compound	space group	case	functional	result
RbCN	Pmmn	on the lattice of KCN	HSE06	mean distance to the nearest neighbour 1.743 Å; mean distance from the Rb site to its 8 nearest neighbours 3.056 Å
Ga1 O4 Ta1	C2/m	cell parameters taken from InTaO₄	r2SCAN	mean distance to the nearest neighbour 1.944 Å; mean distance from the Ga site to its 6 nearest neighbours 2.116 Å
In1 Pd1 Pt1	C2/m	+1.8% [010]/[001] shear strain	r2SCAN	mean distance to the nearest neighbour 2.758 Å; shortest distance from Pd to its first shell of neighbours 2.733 Å; longest distance from Pd to its first shell of neighbours 3.056 Å
ordered Cd₀.₅Zn₀.₅Sn₀.₅Ge₀.₅O₂	Pm	+1.5% [010]/[001] shear strain	r2SCAN	mean distance to the nearest neighbour 2.001 Å; shortest distance from Ge to its first shell of neighbours 1.937 Å; longest distance from Ge to its first shell of neighbours 2.567 Å
ScGaAl2N4	P3m1	-1.5% uniaxial strain along [0001], other dimensions held	r2SCAN	mean distance to the nearest neighbour 1.919 Å; shortest distance from Sc to its first shell of neighbours 2.002 Å; longest distance from Sc to its first shell of neighbours 2.140 Å
Cu2HgGeS2Te2	C2	+2% biaxial strain in the (010) plane, other dimensions held	r2SCAN	mean distance to the nearest neighbour 2.437 Å; shortest distance from Te to its first shell of neighbours 2.628 Å; longest distance from Te to its first shell of neighbours 2.825 Å
InGa2N2As	Imm2	+1.5% biaxial strain in the (001) plane, other dimensions held	r2SCAN	mean distance to the nearest neighbour 2.125 Å; shortest distance from As to its first shell of neighbours 2.387 Å; longest distance from As to its first shell of neighbours 2.577 Å
H1 K1 Rb2 Te1	P4/mmm	+3% [100] uniaxial strain, lateral dimensions fixed	r2SCAN	mean distance to the nearest neighbour 2.999 Å; shortest distance from H to its first shell of neighbours 2.726 Å; longest distance from H to its first shell of neighbours 2.866 Å
As1 Br1 Zn2	I4̄2d	cell parameters taken from Zn₂PBr	r2SCAN	mean distance to the nearest neighbour 2.410 Å; mean distance from the As site to its 4 nearest neighbours 2.331 Å
Cr1 Ni4	I4/m	cell parameters taken from MoNi₄	r2SCAN	mean distance to the nearest neighbour 2.494 Å; mean distance from the Cr site to its 12 nearest neighbours 2.513 Å
Mg2 O4 Ti1	P3̄m1	+1.5% [11̄00]/[0001] shear strain	r2SCAN	mean distance to the nearest neighbour 1.885 Å; shortest distance from Mg to its first shell of neighbours 1.991 Å; longest distance from Mg to its first shell of neighbours 2.225 Å
Ag1 Cu1 Ni1 Ta1	I4̄m2	cell parameters taken from TaRhNiCu	r2SCAN	mean distance to the nearest neighbour 2.637 Å; mean distance from the Ag site to its 12 nearest neighbours 2.657 Å
Al5 As3 Ga1 N3	P3m1	cell parameters taken from GaAl₅N₃P₃	r2SCAN	mean distance to the nearest neighbour 2.028 Å; mean distance from the As site to its 4 nearest neighbours 2.305 Å
Al1 K3 P2	Ibam	+2.4% (001) biaxial strain, out-of-plane dimension fixed	r2SCAN	mean distance to the nearest neighbour 2.825 Å; shortest distance from K to its first shell of neighbours 3.192 Å; longest distance from K to its first shell of neighbours 3.921 Å
As7 Ge4 N1	R3	cell parameters taken from Si₄As₇N	r2SCAN	mean distance to the nearest neighbour 2.223 Å; mean distance from the Ge site to its first shell of neighbours 2.348 Å
ordered Si₀.₅Ge₀.₂₅Sn₀.₂₅	R3m	+2.4% (0001) biaxial strain, out-of-plane dimension fixed	r2SCAN	mean distance to the nearest neighbour 2.482 Å; shortest distance from Sn to its first shell of neighbours 2.600 Å; longest distance from Sn to its first shell of neighbours 2.623 Å
InMoO4F	C2/m	+3% uniaxial strain along [001], other dimensions held	r2SCAN	mean distance to the nearest neighbour 1.862 Å; shortest distance from F to its first shell of neighbours 2.111 Å; longest distance from F to its first shell of neighbours 2.124 Å
Mg1 N1 Sc1 Zr2	P4/mmm	+2.4% (001) biaxial strain, out-of-plane dimension fixed	r2SCAN	mean distance to the nearest neighbour 2.467 Å; shortest distance from Mg to its first shell of neighbours 3.222 Å; longest distance from Mg to its first shell of neighbours 3.274 Å
ordered Hg₀.₈Cd₀.₂Se₀.₂Te₀.₈	R3m	cell parameters taken from Hg₄ZnSeTe₄	r2SCAN	mean distance to the nearest neighbour 2.756 Å; mean distance from the Cd site to its 4 nearest neighbours 2.790 Å
Al1 Cu4 Zn1 Zr2	P3̄m1	cell parameters taken from Zr₂Ni₄ZnAl	r2SCAN	mean distance to the nearest neighbour 2.503 Å; mean distance from the Cu site to its 11 nearest neighbours 2.629 Å
Mg2 Nb2 Ti1	I4/mmm	cell parameters taken from Mg₂Hf₂Ti	r2SCAN	mean distance to the nearest neighbour 2.983 Å; mean distance from the Nb site to its 12 nearest neighbours 3.066 Å
zinc-blende GaAs	F4̄3m	+3.6% [111] uniaxial strain, lateral dimensions fixed	r2SCAN	mean distance to the nearest neighbour 2.473 Å; shortest distance from As to its first shell of neighbours 2.473 Å; longest distance from As to its first shell of neighbours 2.518 Å
Au1 Rb1 Se1	Cmcm	cell parameters taken from CsAuSe	HSE06	mean distance to the nearest neighbour 2.812 Å; mean distance from the Rb site to its 13 nearest neighbours 4.019 Å
Ru1 Si1 Ta1	Cmcm	cell parameters taken from TaCoSi	r2SCAN	mean distance to the nearest neighbour 2.387 Å; mean distance from the Ru site to its 6 nearest neighbours 2.362 Å
CuAgZnGeS4	I-4	+1.12% shear strain between [110] and [001]	HSE06	mean distance to the nearest neighbour 2.303 Å; shortest distance from Ag to its first shell of neighbours 2.516 Å; longest distance from Ag to its first shell of neighbours 2.521 Å
N3 Sc2 Ti1	P3̄m1	cell parameters taken from Sc₂HfN₃	r2SCAN	mean distance to the nearest neighbour 2.235 Å; mean distance from the Ti site to its 6 nearest neighbours 2.202 Å
Ba2 Cu3 S5	Cmmm	+3% (001) biaxial strain, out-of-plane dimension fixed	PBEsol	mean distance to the nearest neighbour 2.445 Å; shortest distance from S to its first shell of neighbours 2.219 Å; longest distance from S to its first shell of neighbours 2.503 Å
La3 Si1 Zn2	Cmmm	cell parameters taken from La₃Zn₂Ga	PBEsol	mean distance to the nearest neighbour 3.138 Å; mean distance from the Si site to its 8 nearest neighbours 3.153 Å
t-HfO₂	-	+5.4% [001]/[110] shear strain	HSE06	mean distance to the nearest neighbour 2.055 Å; shortest distance from O to its first shell of neighbours 2.055 Å; longest distance from O to its first shell of neighbours 2.068 Å
ordered WAl₀.₅Ga₀.₅S₄	Cm	+4.5% [010]/[100] shear strain	r2SCAN	mean distance to the nearest neighbour 2.316 Å; shortest distance from Ga to its first shell of neighbours 2.313 Å; longest distance from Ga to its first shell of neighbours 2.500 Å
Bi1 Se1 Zr1	Immm	cell parameters taken from ZrSbSe	r2SCAN	mean distance to the nearest neighbour 2.727 Å; mean distance from the Bi site to its 6 nearest neighbours 2.978 Å
C5 Mo2 Si3	R3m	+2% (0001) biaxial strain, out-of-plane dimension fixed	r2SCAN	mean distance to the nearest neighbour 1.948 Å; shortest distance from C to its first shell of neighbours 1.912 Å; longest distance from C to its first shell of neighbours 2.133 Å